Simulation summary

* gas-phase reaction Zr(CH3O)(MeCp)2(CH3) → Zr(CH3O)(MeCp)2 + CH3: r²SCAN+rVV10//PBE0-D3(BJ) (remark: not checked against measurements) enthalpy change for the reaction at 298 K 229.9 kJ/mol
* the gas-phase dissociative ionization e⁻ + BH3(OH2) → BH3⁺ + H2O + 2 e⁻: B2GP-PLYP-D3(BJ)//ωB97X-D3(BJ) (remark: not checked against measurements) thermochemical threshold Eth(0 K) 12.26 eV